First-principles data

trigonal Cu2SnIn (P-3m1, No. 164), P-3m1 atomic arrangement with 25% mixed pairs / HSE06 (remark: doubtful: it includes the strain energy of another functional's geometry) / energy relative to the P-3m1 order with 50% unlike pairs: 6.389 meV/atom
InScN2 (P3m1) / revM06 (remark: doubtful: it includes the strain energy of another functional's geometry) / energy relative to the P-3m1 order with 50% unlike pairs: 10.75 meV/atom